## a free-standing (011) film of 10 cation layers cut from polar orthorhombic (Pca21) Hf0.5Zr0.5O2, polar axis c, Hf and Zr in alternate planes, bare
one-shot HSE06 on r²SCAN+rVV10 orbitals and geometries results
remark: not checked against measurements; it may have no barrier to the lower form; only metastable; the k-mesh can miss a band edge
ionization potential (IP) on the positive-polarization side: 4.68 eV
ionization energy of the negative polar surface: 7.14 eV
E<sub>ea</sub> (positively polarised face): 1.37 eV
EA of the negatively polarized surface: 3.83 eV
computed band gap (counting any surface states): 3.31 eV